Computed values

MgTa2O6 (space group C2/m, #12) / MS0 (remark: doubtful) / hole eff. mass (directional harmonic avg.): 2.890 m₀
La2Sr2S3OCl2 (space group Pm, #6) / HSE06 (remark: doubtful) / hole eff. mass (directional harmonic avg.): 2.718 m₀
YTi2InC (space group P4/mmm, #123) / PBEsol / volume: 17 Å3/atom
NbV3O10 (space group P1, #1) / HSE06 (remark: doubtful) / hole eff. mass (directional harmonic avg.): 5.723 m₀
Ba2MgSbO6 (space group Fm-3m) / HSE06 (remark: doubtful: it includes the strain energy of another functional's geometry) / E_form: -2.2 eV atom⁻¹
HfTiRu2 (space group Fm-3m) / r2SCAN (remark: without LO-TO splitting) / highest phonon wavenumber at q = 0 (without LO–TO splitting): 234 1/cm
Au2ZnSiS4 (space group I-42m, #121) / r2SCAN (remark: doubtful) / mean high-frequency relative permittivity: 8.056 / directionally averaged long-wavelength refractive index: 2.838
MnCuZn6 (space group P4/mmm, #123), +2% (001) biaxial strain, out-of-plane dimension fixed / PBEsol (remark: doubtful: it relaxed to a cell whose proportions differ from the given one's by over 8%) / net spin moment: 0.4 μ_B/atom
Nb7Ir (space group I4/mmm, #139) / PBEsol / volume: 17 Å3/atom
theta-Al2O3 (space group C2/m, #12), under an applied pressure of 3 GPa / DD-r2SCANH / calculated direct band gap: 8.927 eV [measured: Al2O3 (α, R-3c) at ambient pressure: band gap = 8.7 eV (single crystal)]
Na2Bi2O2SSe (space group P4mm) / PBEsol / volume: 19 Å3/atom
TiAlMoNi (space group Cmm2) / MACE-MPA-0 (machine-learned potential) / highest phonon frequency at q = 0 for the cell used in the calculation: 277.8 1/cm